HSE06 run on Y2BeO4 (Pnma) finished: computed smallest direct band-gap energy Eg,dir = 5.76 eV, computed band-gap energy (incl. SOC) = 5.76 eV
HSE06 run on Sm2Ge2O7 pyrochlore (remark: 4f levels left out) finished: computed smallest direct band-gap energy Eg,dir = 4.84 eV, computed band-gap energy (incl. SOC) = 4.65 eV